Simulation summary

formula	space group	theory	result
Mo<sub>2</sub>NiO<sub>6</sub>	P4<sub>2</sub>/mnm	DFT-HSE06	mean atomic volume 11 Å3/atom
Be<sub>10</sub>O<sub>21</sub>Sc<sub>4</sub>Sr<sub>5</sub>	Imm2	DFT-r2SCAN	heat of formation -3.1 eV atom⁻¹
Na3Mg2Hf2O6N	C2/m	DFT-r2SCAN	heat of formation -2.7 eV atom⁻¹
Ca<sub>2</sub>GaN<sub>3</sub>Sn	P2<sub>1</sub>/c	DFT-r2SCAN	heat of formation -0.7 eV atom⁻¹